## Mo$_{3}$WS$_{4}$Te$_{4}$ (Pm), +3% biaxial strain in the (001) plane
GW (G₀W₀@PBEsol) results
computed bandgap energy: 0.74 eV